Computed values

[GGA-PBEsol] Li2SnGeTe4 (Cm): CBM effective mass = 0.37 m_e